With PBE, we obtain for wurtzite GaAs (P63mc, #186) (+0.75% axial strain in the [0001] direction) a calculated band gap of 0.00 eV. Experimentally, unstrained GaAs (phase not stated) has a band gap of 1.43 eV (near room temperature).

Calculations on cubic SrTiO3 (-1.2% axial strain in the [110] direction) with HSE06 yield a calculated band gap of 3.29 eV. As measured, unstrained SrTiO3 (Pm-3m) has a band gap of 3.2 eV (298 K).

Calculations on W2TiMoSe8 (Pmm2, #25) (1.5 GPa) with r2SCAN yield a calculated band gap of 0.00 eV.

Calculations on MgSn3O4 (P4mm, #99) (1.5 GPa) with LDA yield a calculated band gap of 0.89 eV.

Calculations on ordered Ge0.625Si0.375 (P3m1, #156) with GW (G0W0 from PBEsol) yield a calculated band gap of 0.60 eV.

With TASK, we obtain for antifluorite Na2O (under biaxial strain of +1.6% in the (110) plane) a calculated band gap of 4.20 eV.

With HSE03, we obtain for KBeSb (P63/mmc) a calculated band gap of 1.28 eV.

With HSE06@PBE, we obtain for a sheet of Mo3S5Te (+1% biaxial strain in its plane) a calculated band gap of 2.08 eV.